Simulation summary

BaF4MoO (Pbcm), (001) facet, terminated by half a plane of O over F, from the bulk band edges / HSE06 / electron affinity χ 4.3 eV
Sr2TaMoO6 (I4/m), (110) surface, ending in O over TaMoO2, from the bulk band edges / r2SCAN+U / electron affinity χ 2.0 eV
anti-Ruddlesden-Popper I2Na4O, (100) facet, terminated by I2Na4O over I2Na4O, from the bulk band edges / r2SCAN / electron affinity χ 1.6 eV
Cu2CdGeSe2S2 (Fmm2), (111) surface, ending in half a plane of Cd over S, from the bulk band edges / r2SCAN / electron affinity χ 4.8 eV
BBiS4Sn (P21), (001) facet, terminated by Bi over S, from the bulk band edges / r2SCAN+rVV10 / electron affinity χ 3.3 eV
hexagonal Al2BaO4 (P63), (0001) facet, terminated by 4 Al over 3 O, from the bulk band edges / HSE06 / electron affinity χ 1.6 eV
YSc3O6 (P21/m), (10-1) surface, ending in ScO over O, from the bulk band edges / r2SCAN / electron affinity χ 3.8 eV
MgCdZn2O4 (magnesium cadmium zinc oxide) (I-42m), (102) facet, terminated by O over MgCdZn2O2, from the bulk band edges / HSE06 / electron affinity χ 4.2 eV